First-principles data

formula; symmetry; system; method; result
HfZrO4; Cmmm; Al on Hf's site; r2SCAN with HSE06 band edges; FWHM at 300 K of the luminescence from electron capture by a centre of charge 0 0.73 eV
EuAg5; P6/mmm; (10-10) surface, ending in half a plane of Ag over EuAg; r²SCAN; work function 3.41 eV
CrLaSe3(101) surface; Pnma; outermost layer Se, subsurface La, from the bulk band edges; r²SCAN; electron affinity χ 4.73 eV
In2CuAsS2(101) surface; I-4m2; outermost layer As, subsurface In and, on the other side, outermost layer Cu, subsurface S; r²SCAN; "averaged surface energy E_surf 0.57 J/m^2; mean tensile surface stress τ (in-plane average) 0.2 N/m"